Computed values

Formula & Case & Functional & Remark & Change in adsorption energy from the clean surface (positive if weaker) [eV] \\
\hline
H$_{2}$ adsorbed on Mo(321) with an Si precoverage of 16.2 nm⁻² & A = 1.11 nm² & RPBE//rev-vdW-DF2 & the same calculation in rev-vdW-DF2 missed its lab check on clean surfaces; it may split as it lands; it binds differently on the clean surface & 0.31 \\